We ran hybrid DFT (HSE06) on C$_{12}$H$_{16}$CdN$_2$O$_8$ (space group C2/m, #12) and found that its computed least direct gap is 4.92 eV and its computed band gap with spin-orbit coupling is 4.87 eV. When RbLaZnBr$_6$ (space group P$\bar{3}$1c, #163) is calculated with hybrid DFT (HSE06), the computed least direct gap is 4.75 eV, the computed band gap with spin-orbit coupling is 4.60 eV and the computed least direct gap with spin-orbit coupling is 4.60 eV.